Calculated properties

With r²SCAN+SOC, we obtain for FeLa2Si [R3m, No. 160] a magnetic anisotropy constant of -0.39 MJ/m³ and a magnetic anisotropy energy of -0.28 meV per magnetic atom.